Calculated properties

At the HSE06 ΔSCF on r2SCAN+rVV10 geometries level, a Cl atom (bonded to Hf of the surface) of intact adsorbed SiH3Cl on hydroxyl-covered monoclinic HfO₂(1̄11) with OH densities of 2.3 nm⁻² (terminal) and 2.3 nm⁻² (bridging) (θ = 0.76 nm⁻²) (remark: not checked against measurements; partly dissociated, with a bond stretched by over 18%; at best metastable, as a reacted form is lower) shows a Cl 2p3/2 BE shift (reference: Cl attached to Si in SiH₃Cl vapor) of -2.85 eV.
According to r2SCAN+rVV10, the reaction Nb-O + H2 → Nb-H + H-O of one molecule with one Nb-O bond in amorphous Nb2O5 (at one 2 Å bond picked as typical, with the attacked Nb bonded to 6 O, and the leaving O to 2 Nb at an angle of 163° to the bond, in the product) (remark: a learned potential made the glass; other bonds change too; reducing the cations instead may be far more favourable; the attacked bond doesn't fully break) has a partial charge of the attacked niobium from Bader analysis of 2.75 e, a net Bader charge on the departing O of -1.26 e, a net atomic charge of the molecule's attacking H from Bader analysis of -0.41 e and a Bader charge of the transferred hydrogen of 0.62 e.
According to LAK on r2SCAN geometries, a Ga atom (bonded to 4 O; 3.61 Å from the defect) at an O vacancy (charge 0; the missing O was bonded to 1 In and 2 Zn; nearest metals Zn at 1.9 Å, Zn at 2.0 Å, Ga at 2.7 Å, In at 2.7 Å and Zn at 3.5 Å) in amorphous phase of In-Ga-Zn-O with 1:1:2 cation stoichiometry (remark: such values missed their lab check; a learned potential made the glass) has a ⁷¹Ga quadrupolar coupling constant C_Q of 9.6 MHz.
According to HSE06 hybrid DFT, Re on Al's site in alpha-Al2O3 in R-3c (net spin 1 μB at charge +3 and 2 μB at charge +2) (remark: such values missed their lab check) has an emission linewidth at 0 K for electron capture by the +3 charge state of 0.73 eV.
At the r2SCAN on r2SCAN+rVV10 geometries level, one Kr atom in amorphous Ga₂O₃ network (at one cell's bottleneck, in a ring of 6 Ga and 6 O atoms, centred 1.23 Å from the nearest atom of the undisturbed glass, closest contact Kr to O 2.53 Å) (remark: not checked against measurements; a learned potential made the glass; bonds of the glass change; a lower path may be missing) shows an overall permeation barrier along the optimal minimum-energy path (MEP) through the glass, referenced to the isolated gas species of 5.95 eV and an energy barrier for diffusion along the easiest path through the glass (highest point minus lowest-energy site) of 4.05 eV.
At the HSE06 hybrid DFT level, titanium substituting for silicon next to a silicon vacancy (TiSi–VSi) in 4H-carborundum (ground-state structure at each charge state q) (remark: it may have changed its form; not checked against measurements) shows a (-2/-3) charge transition level above the VBM at +2% biaxial strain in the (001) plane of 2.494 eV.
At the HSE06 hybrid DFT level, Sc on Ga's site next to interstitial F in wurtzite GaN in P63mc (charge 0, spin 1/2, about Cs symmetry, nucleus: Ga with 4 N at 1.95 Å, 1.95 Å from the atom with the most spin, mean of 2 alike) (remark: this charge is never the stable one; the isotropic part lacks core polarization) shows an isotropic hf interaction constant a of ⁶⁹Ga of -76.5 MHz and a ⁶⁹Ga anisotropic hyperfine parameter b (A∥ = a + 2b) of -1.92 MHz.
At the r2SCAN-D4/SMD//B3LYP-D4 level, the aqueous cleavage of the Si-O bond of SiF3-OAl(OH)3⁻ (a cluster model of a silicate of Al) by F⁻ (associative attack at 1 molar etchant, with 3 more water molecules included explicitly) (remark: this method missed its lab check; continuum solvation is poor at so high a charge; includes the metal's uptake of water; the metal may hold too few waters; forms with a further bridge, which can be much lower, were left out) shows a free energy of the pre-reaction complex with respect to the isolated reactants at 25 °C of 28.7 kJ/mol, a free-energy difference at 25 °C (first intermediate, an adduct, minus separated reactants) of -2.9 kJ/mol, a ΔG(separated reactants → transition state 2) for forming the Si–O bond at 25 °C of 28.2 kJ/mol, a Gibbs free energy of the second intermediate (adduct) relative to the separated reactants at 25 °C of 19.3 kJ/mol, a ΔG(TS3, 2 H transfers) vs. separated reactants at 25 °C of 32.3 kJ/mol and a relative free energy ΔG of the adduct INT3 at 25 °C with the separated reactants as reference of 8.2 kJ/mol.
At the HISS level, Al on Si's site with added H near the interface of nitrided SiO2 on the polar faces of 4H-SiC (4H-SiC (0001) Si-face/SiO₂ after nitridation, interface 1, 5.8 Å into the 4H-SiC) (remark: one site in one model; not checked against measurements) shows a passivation energy E_pass vs. H₂ molecules at E_F = E_v + E_g/2 of 4H-SiC (exothermic if negative) of 0.95 eV.
According to a mean-field microkinetic model on RPBE//rev-vdW-DF2 (worse than guessing on published processes), thermal ALD of Ni on Ni(111) using Ni(CH₂CHCH₂)₂ and (CH₃)₂NNH₂ (doses: 10 Pa for 2 s then 100 Pa for 10 s, with 5 s purges) (remark: this model missed its lab check; the model has no sink for the precursor's carbon, so any that stays limits growth; no growth of Ni, with solid C favoured; that may be false, as this functional puts deposition too far uphill) has a net growth per cycle (GPC) of Ni at 200 °C of 0.00 atoms/nm², a net growth per cycle (GPC) of Ni at 300 °C of 0.0069 atoms/nm² and a net growth per cycle (GPC) of Ni at 400 °C of 0.020 atoms/nm².
At the DD-PBE0 on HSE06 geometries level, a substitutional gallium atom next to a substitutional tellurium atom (GaSi–TeSi) in c-elemental silicon (charge 0, spin 1/2, about C3v symmetry, nucleus: Si with 4 Si at 2.35 to 2.36 Å, 5.77 Å from the atom with the most spin, mean of 3 alike) (remark: the cell is far too small for this state; sensitive to the k-mesh) shows a ∫(ρ↑ − ρ↓) dV over the atom's Voronoi cell of 0.004 electrons.
According to CCSD(T)//ωB97X-D3(BJ), the gas-phase reaction of IrCl(CO)₃ with HN(CH₃)₂ to form Ir(N(CH₃)₂)(CO)₃ by proton transfer and HCl elimination (remark: the same calculation in ωB97M-V missed its lab check on transition metals' reaction enthalpies) has a ΔH_rxn at 298 K of 83.0 kJ/mol.
At the HSE06 hybrid DFT level, nitrogen substituting for oxygen next to sulfur substituting for oxygen (NO–SO) in quartz (silicon(IV) oxide) in No. 154 (charge 0, spin 1/2, about C1 symmetry, nucleus: O with 2 Si at 1.61 to 1.62 Å, 2.62 Å from the atom with the most spin) shows a ¹⁷O HFC principal value A_ii (lowest in magnitude) of 3.74 MHz, an oxygen-17 hyperfine interaction tensor eigenvalue with the middle absolute value of 3.78 MHz, a ¹⁷O principal hyperfine coupling constant (largest in magnitude) of -17.1 MHz and a core-polarisation term of the isotropic ¹⁷O HFCC of 5.57 MHz.
According to RPBE//rev-vdW-DF2, CH₃CH(CH₃)OH* → CH₃C(CH₃)OH* + H* on Cp-precovered Ir(111) (1.9 Cp/nm²) (1.61 nm² surface supercell) (remark: the layer has a lower arrangement that the search missed; any barrier to entering the layer is left out) has an E_TS − E(gas-phase reactant) of 1.38 eV.
According to r2SCAN meta-GGA, the recoil ejection of O from the surface of initially clean Al(111) with 21.8 O atoms added per nm² (outermost O atom with 3 O-Al bonds to the surface, recoil along the outward surface normal, 0.83 nm² cell, 0 K) has an average O-Al bond length to the surface before the kick of 1.80 Å, a q(O) of the kicked atom (Bader partitioning, before recoil) of -1.64 e and a pre-recoil average Bader net charge of the aluminum atoms bonded to it of 2.47 e.
At the transition-state theory on r2SCAN+rVV10 level, an individual Zr atom on the (100) surface of Cu (remark: this method missed its lab check on barriers) shows a hopping rate per path in the easiest direction at 25 °C of 22000 s⁻¹, a hopping rate per path in the easiest direction at 100 °C of 940000 s⁻¹, a hopping rate per path in the easiest direction at 250 °C of 6.8e+07 s⁻¹ and a hopping rate per path in the easiest direction at 400 °C of 7.3e+08 s⁻¹.
At the r2SCAN meta-GGA level, interstitial Ir in TiAlN2 in I41/amd (an ordered alloy) (remark: not checked against measurements) shows an Ir defect formation energy (reference: elemental bulk Ir) of 9.40 eV.
At the harmonic transition-state theory on rev-vdW-DF2 level, the reaction CHCHNCH* → CHCHN* + CH* on Al-terminated NiAl(100) (remark: this method missed its lab check on barriers) shows a log10 of the forward rate coefficient in s⁻¹ at 200 °C of 6.3, a log10 of the forward rate coefficient in s⁻¹ at 300 °C of 7.5, a log10 of the forward rate coefficient in s⁻¹ at 400 °C of 8.3 and a base-10 logarithm of the per-site reverse rate constant in s⁻¹ at 300 °C and unit coverages of -2.8.
At the r2SCAN+rVV10//rev-vdW-DF2 level, the reaction RhCp(CO)2* → RhCp(CO)* + CO* on Rh(100) (remark: the same calculation in rev-vdW-DF2 missed its lab check; an adsorbate's ring lies on the surface, and has nearly left its metal) shows an intrinsic activation energy of the surface step, from the adsorbed reactant of 0.13 eV.
According to r2SCAN ΔSCF, an O atom (of a hydroxyl; neighbours Zn at 1.96 Å (which has 4 O), Zn at 1.96 Å (4 O), Zn at 2.19 Å (5 O); H at 0.978 Å; 0.98 Å from the defect) at interstitial H (charge +1; as a hydroxyl; nearest metals Zn at 2.4 Å, Zn at 2.5 Å, Zn at 2.5 Å, In at 2.6 Å and In at 3.0 Å) in amorphous phase of In-Ga-Zn-O with 2:1:2 cation stoichiometry (remark: a learned potential made the glass; includes a lasting rearrangement of the glass; without the cell's charged background, about 0.2 eV higher per unit of positive charge) has an oxygen 1s core-level binding energy minus its mean value in the film without defects of 1.44 eV.
At the r2SCAN+rVV10 level, the band of the bend of OH bonded to Si (one mode per cell) at the reacting site after the step O-SiH3* + H2O → O-SiH2(OH)* + H2 (earlier: SiH3(NiPr2) binds at O-H and loses NiPr2 as HNiPr2) on amorphous InGaZnO4 with 6.9 OH per nm² (1.2 nm² cell) (remark: not checked against measurements; one small patch, and a learned potential made the glass; the product may have lower forms) shows an infrared band strength per cell for out-of-plane polarisation of 4.1 km/mol.
At the B3LYP-D4/C-PCM with no outer waters level, Rh(C₃H₄N₂)(H₂O)₅³⁺ (aq) (octahedral, singlet, ligand bound by 1 ring N, protonated at ring N; ligand, in any protonation state: pyrazole) shows a highest normal-mode frequency (harmonic) of 3773 1/cm.
At the LAK on r2SCAN geometries level, an In atom (bonded to 6 O; 3.52 Å from the defect) at an O vacancy with one H 2.7 Å away (charge -1; as H on metal; the missing O was bonded to 4 In; the metals nearest to the vacant site are In at 1.9 Å, In at 2.3 Å, In at 2.6 Å, In at 2.7 Å and In at 2.8 Å) in amorphous phase of In-Ga-Zn-O with 3:1:1 cation stoichiometry (remark: such values missed their lab check, which had only other elements; a learned potential made the glass; it may ionize in a larger cell; metals trap two of the electrons, and in HSE06 such forms are almost never as stable as charge +1) shows a nuclear quadrupole interaction constant C_Q(¹¹⁵In) of 365 MHz.
At the rev-vdW-DF2 level, subsurface H_i at the Si-terminated hexagonal MoSi₂(101̄1) surface (weakest-bound of 7 H_ads per cell (9.8 nm⁻²) taken to its lowest-energy site with depth between 2.15 and 4.3 Å, the rest remaining H_ads) shows a Δr_max of the host atoms (due to all H in the cell) of 0.28 Å and a substrate deformation energy per supercell caused by all its H atoms of 1.13 eV.
According to r2SCAN+rVV10 on rev-vdW-DF2 geometries, an ordered monolayer of the amine C6H7N (R-NH2 → RNH2*, R = phenyl) on pristine Ti(0001) (2-molecule cell, 4.49 molecules/nm²) (remark: this kind of calculation missed its lab check; r2SCAN+rVV10's magnetism here may be an artefact; such changes were mostly too negative; not every molecule is bonded to the surface; a ring has leant over, and binds through its carbons; without spin, though the layer may be magnetic) has a Φ_coated − Φ_uncoated of -2.03 eV.
According to r2SCAN meta-GGA, an O atom (bonded to 1 In and 2 Ga; 3.90 Å from the defect) at an O vacancy holding one H (charge -1; as H on metal; the missing O was bonded to 2 In and 1 Ga; nearest metals Ga at 1.5 Å, In at 1.8 Å, In at 2.3 Å, Ga at 3.0 Å and Ga at 3.3 Å) in amorphous In-Ga oxide (In:Ga = 1:1) (remark: not checked against measurements; a learned potential made the glass; it may ionize in a larger cell; metals trap two of the electrons, and in HSE06 such forms are almost never as stable as charge +1; without the cell's charged background, about 0.2 eV higher per unit of positive charge; with the core hole its sign may differ) has an O 1s BE shift (initial state only) vs. mean O BE of the defect-free film of 0.55 eV and an initial-state O 1s core-level binding energy shift relative to the same atom in the defect-free structure of 0.24 eV.
At the HSE06 on r2SCAN geometries level, an H atom (of a hydroxyl; nearest O at 0.986 and 1.80 Å; its O has Zn at 2.02 Å (which has 4 O), In at 2.21 Å (6 O), In at 2.42 Å (5 O)) at interstitial H (charge -1; as a hydroxyl; nearest metals Zn at 2.5 Å, Zn at 2.5 Å, Zn at 2.6 Å, Zn at 2.7 Å and In at 2.9 Å) in amorphous In-Zn mixed oxide with a molar In-to-Zn ratio of 1:5 (remark: such values missed their lab check, which had only other elements; a learned potential made the glass; it may ionize in a larger cell; metals trap two of the electrons, and in HSE06 such forms are almost never as stable as charge +1; includes a lasting rearrangement of the glass) shows a ²H quadrupole coupling constant C_Q of 0.234 MHz and an asymmetry parameter of the nuclear quadrupole interaction of 0.03.
At the CCSD(T)//ωB97X-D3(BJ) level, the gas-phase dissociative ionization e⁻ + TeCl(NEt2) → TeCl + NEt2⁺ (rearranged) + 2 e⁻ (remark: not checked against measurements) shows a minimum energy thermochemically required for the reaction at 0 K of 7.14 eV.
At the r2SCAN+rVV10 level, Pd 4-atom cluster supported on TiN(111) with a complete O layer occupying the next layer of N sites (minimum-energy surface-parallel geometry) (remark: an idealized termination) shows a minimum Pd-Pd interatomic distance in the cluster of 2.56 Å, a shortest bond length to surface O of 2.08 Å, a Bader charge transfer from the cluster to the support (positive when the cluster loses electrons) of 0.84 e, a Hirshfeld-partitioned net spin moment on the supported cluster of 2.3 Bohr magnetons and a metal–support adhesion energy of the whole cluster, with the free cluster held in its adsorbed shape (positive if bound) of 2.71 eV.
According to transition-state theory on HSE06-D3(BJ)//r2SCAN+rVV10, the etch step HF(g) → F (on 1 Ga) + H (on 1 P) (HF splitting its H-F bond, starting over Ga and P) on bare (110) facet of GaP (surface unit cell of 1.25 nm²) (remark: not checked against measurements) has a log10 of the surface reaction rate constant in s⁻¹ at 25 °C, from the adsorbed state of 10.1, a log10 of the surface reaction rate constant in s⁻¹ at 250 °C, from the adsorbed state of 11.1 and a log10 of the surface reaction rate constant in s⁻¹ at 600 °C, from the adsorbed state of 11.7.
At the r2SCAN on r2SCAN+rVV10 geometries level, a surface Ge atom (bonded to Cl and 2 Ge, and to O of the adsorbate; 1.7 Å below the adsorbate-free surface's top heavy atom) beside reacted RuO4 (inserted into a surface bond) on Ge(100)-(2×1):Cl with Cl–Ge–Ge–Cl dimers (θ = 0.78 nm⁻²) (remark: other products may be lower) shows a Bader charge on Ge in the ground state of 1.04 e and a net Bader charge of the core-ionized germanium atom, core-hole charge included of 0.93 e.
At the PBEsol + non-self-consistent spin-orbit coupling on rescaled r2SCAN geometries level, an unsupported Ø 0.79 nm nanowire with [110] axial orientation, made of Al₃Zr (zirconium trialuminide) in No. 139 (Strukturbericht D0₂₃, 16 atoms per translational repeat, stoichiometry Al₁₂Zr₄, at 300 K, longitudinal current) (remark: not checked against measurements; very sensitive to the Fermi level; run without spin, though it may be magnetic) shows a ballistic conductance at E − E_F = -0.2 eV of 4.16 G₀, a ballistic conductance at E − E_F = -0.1 eV of 2.94 G₀, a ballistic conductance at E − E_F = +0.1 eV of 3.85 G₀ and a ballistic conductance at E − E_F = +0.2 eV of 4.26 G₀.